Simulation summary

r2SCAN predicts that V substituting for Nb (next to 4 C and 1 N) in Zr2Nb2CN (space group P4mm) (1 in 8) has a density of electronic states g(E) within roughly 0.4 eV on either side of the Fermi level of 0.690 states/eV per atom.
HSE06 predicts that Fe3GaAl2 (space group P4/mmm) has a density of electronic states g(E) within roughly 0.4 eV on either side of the Fermi level of 0.318 states/eV per atom and a maximum atom-resolved spin moment of 2.500 μ_B.
r2SCAN predicts that trigonal Au2Bi3Cu4Sn3 (space group P3m1, #156) has a density of electronic states g(E) within roughly 0.4 eV on either side of the Fermi level of 0.406 states/eV per atom.
r²SCAN+D3(BJ) predicts that rhombohedral BiO6Ru3 (space group R3, #146) has a density of electronic states g(E) within roughly 0.4 eV on either side of the Fermi level of 0.627 states/eV per atom.
LDA predicts that neutral V_{As} in trigonal AsGa2InN2 (space group P3m1, #156) (supercell size: 24 atoms) has a density of electronic states g(E) within roughly 0.4 eV on either side of the Fermi level of 0.235 states/eV per atom.
rMS-RPBEl predicts that cubic AgCu2 (space group Fd-3m, #227) has a density of electronic states g(E) within roughly 0.4 eV on either side of the Fermi level of 0.314 states/eV per atom.
r2SCAN predicts that In substituting for Al in AuAl (space group Cmcm) (1 in 12) (remark: doubtful) has a density of electronic states g(E) within roughly 0.4 eV on either side of the Fermi level of 0.244 states/eV per atom.
r2SCAN gives a neutral B interstitial in Ba2Pd3AgSb4 (space group P-4m2) (30-atom cell) a density of electronic states g(E) within roughly 0.4 eV on either side of the Fermi level of 0.354 states/eV per atom.
PBEsol predicts that a neutral N interstitial in HfTi5Nb2N8 (space group I4/mmm) (32-atom cell) has a density of electronic states g(E) within roughly 0.4 eV on either side of the Fermi level of 0.394 states/eV per atom.
WC predicts that trigonal Cu7Pt4Rh (space group P-3m1, #164) has a density of electronic states g(E) within roughly 0.4 eV on either side of the Fermi level of 0.575 states/eV per atom.
r2SCAN gives trigonal C2Hf3Te2Zr (space group P3m1, #156) a density of electronic states g(E) within roughly 0.4 eV on either side of the Fermi level of 0.227 states/eV per atom.
LDA predicts that Si_{Al} in rhombohedral AlCo3Sc2 (space group R-3m, #166) (1 in every 4 substituted) has a density of electronic states g(E) within roughly 0.4 eV on either side of the Fermi level of 1.179 states/eV per atom.